First-principles data

Compound, Space group, System, Method, Remark, Result
AgCuMg3RhY3, P-6, -, PET-MAD-S 1.6 (machine-learned potential), -, lowest q = 0 optical phonon frequency ν_opt (minus sign if imaginary) 78.57 cm⁻¹
LuCuO2, R-3m, "-2.4% uniaxial strain along [1-100], other dimensions held", DFT-PBEsol, -, ΔE vs. the undeformed cell 5.981 meV atom⁻¹; uniaxial normal stress (compression negative) -4.878 GPa
AsGeHK2, P2_1/m, -, r²SCAN+rVV10, -, calculated density 2.992 g/cm³; ⟨d_NN⟩ 2.224 angstrom; lattice parameter a 6.388 angstrom; lattice parameter b 3.931 angstrom; c-axis length 10.24 angstrom; lattice parameter β (conventional cell) 101.7 °
SSnTe, P3m1, -, DFT (LDA), -, volume 25.7 Å³/atom
Zr2BiN, P63/mmc, -, SevenNet-0 (machine-learned potential), doubtful: it relaxed to a cell whose proportions differ from the given one's by over 8%, isotropic shear modulus μ (Hill approximation) 32.66 GPa; Hill-averaged Young's modulus 90.30 GPa; elastic tensor component C11 192.6 GPa; elastic tensor component C12 107.8 GPa; elastic tensor component C13 111.3 GPa; elastic tensor component C33 132.1 GPa
Al2N3Ti, Cmmm, -, DFT-HSE06, -, DOS near E_F (about ±0.4 eV) 0.129 states/eV per atom
Au2SSe2Si, Cmc2_1, -, DFT-r2SCAN, -, calculated density 6.432 g/cm³; ⟨d_NN⟩ 2.293 angstrom; lattice parameter a 13.24 angstrom; lattice parameter b 8.166 angstrom; c-axis length 5.845 angstrom; average Au-site bond length (4 nearest neighbors) 2.692 angstrom
Pb3Se3SnTe, Amm2, -2% (001) biaxial strain, DFT-r2SCAN, -, volume 29.5 Å³/atom